GGA-PBEsol run on 4H-ZnS (P63mc), (11-20) surface, 5.7 Å film finished: VBM depth below vacuum = 6.16 eV; vs measured: ZnS (phase not stated): ionisation energy 7.5 eV (photothreshold)
GGA-PBE run on RbAgHfTe3(001) (P2_1/m), t_film = 10.0 Å finished: surface energy γ = 0.24 J m⁻²
RPBE+D3 run on ordered SnS1.5Se0.5 (P2/m), Bi_Se center, 1 of 4 replaced (remark: doubtful: it includes the strain energy of another functional's geometry) finished: substitutional energy = 1.41 eV
PBE0 run on ZrSnGe2O8 (P-1) finished: calculated Eg = 5.04 eV
HSE06@PBE run on CaMgC4 (Cm), (010) surface, 3.7 Å film finished: calculated Eg = 4.67 eV
MACE-MPA-0 (machine-learned potential) run on Li3Ga2AlO6 (C2/m) finished: E_form = -2.35 eV per atom
GGA-PBEsol run on ordered Hf0.25Zr0.75N (Pm-3m) finished: calculated Eg = 0.00 eV
revPBE run on Hf5Nb3N8 (P2/m), neutral V_Nb center (site 1 of 2), 32 atoms per supercell, pure elements as reference (remark: doubtful: it includes the strain energy of another functional's geometry) finished: defect formation energy = 0.28 eV
WC run on ordered GaAl0.5In0.5O3 (Cm) (remark: doubtful: it includes the strain energy of another functional's geometry) finished: mixing energy relative to GaAlO3 and GaInO3 in the Cm structure = 0.045 meV atom⁻¹
rev-vdW-DF2 run on WTaTe4 (P-6m2), neutral V_Te center (next to 3 W), cell size N_atoms = 24 (remark: doubtful) finished: average DOS within approximately ±0.4 eV of the Fermi level = 0.528 states/eV per atom
PBE0@PBE run on AlHfN2F(11-20) (P-6m2), t_film = 11.6 Å finished: VBM depth below vacuum = 5.15 eV
GGA-PBE run on LiBiF6 (R-3), neutral Li interstitial, 32-atom cell finished: maximum displacement of a host atom from its unrelaxed position = 0.246 angstrom
GGA-PBEsol run on Co2ZrSi2 (I4/mmm), (100) surface, 5.6 Å film finished: surface energy γ = 2.86 J m⁻²
GGA-PBEsol run on Ge2BiSbSe5 (Cm) finished: mean atomic volume = 26.0 Å³ per atom
GGA-PBEsol run on rock salt niobium carbide finished: average DOS within approximately ±0.4 eV of the Fermi level = 0.360 states/eV per atom
GGA-PBE run on MnP-type NiSi (Pnma), (100) surface, 7.8 Å film finished: WF = 4.83 eV; vs measured: NiSi (Pnma): work function 4.82 eV